* Rb₈Hg₂In₅VTe₁₆ [P-42m, tetragonal]: r2SCAN+rVV10 bulk modulus 21 GPa
* BaSiC3 [P63/mmc]: DFT-r2SCAN bulk modulus 105 GPa
* NaCo₄Al₂As₂ [P4/mmm, tetragonal]: DFT-r2SCAN bulk modulus 78 GPa
* CoNi₂ [Cmcm, orthorhombic]: DFT-r2SCAN bulk modulus 223 GPa
* Sr₃Se₂Br₂ [R-3m, rhombohedral]: r2SCAN+rVV10 bulk modulus 24 GPa
* MgV₃Ru₄ [Im-3m, cubic]: DFT-r2SCAN bulk modulus 235 GPa
* Ba₄GeO₃ [P2₁/m, monoclinic]: DFT-r2SCAN bulk modulus 50 GPa
* WIr₂ [P2₁/m, monoclinic]: DFT-r2SCAN bulk modulus 369 GPa
* Cu₉Sn₈ [Fmm2, orthorhombic]: DFT-r2SCAN bulk modulus 93 GPa
* Ca₅Cd₃O₈ [R-3m, rhombohedral]: r2SCAN+rVV10 bulk modulus 131 GPa
* Zn₂SnSiN₄ [Pc, monoclinic]: r2SCAN+rVV10 bulk modulus 182 GPa
* SrCa2O3 [Fddd]: DFT-r2SCAN bulk modulus 107 GPa
* Li₇BiSe₂ [C2/m, monoclinic]: DFT-r2SCAN bulk modulus 31 GPa
* K₃H(CO₃) [R-3c, rhombohedral]: r2SCAN+rVV10 bulk modulus 24 GPa
* AlGeSbO₆ [P4₂nm, tetragonal]: DFT-r2SCAN bulk modulus 235 GPa
* Sr4Zn3Si3O13 [P-43n]: DFT-r2SCAN bulk modulus 87 GPa